First-principles data

compound; symmetry; case; method; density of states within about 0.4 eV of the Fermi level [states/eV per atom]
Zr4TiCN4; Immm; -; TPSS; 0.336
HfNbSe4; -; two-dimensional crystal; WC; 0.432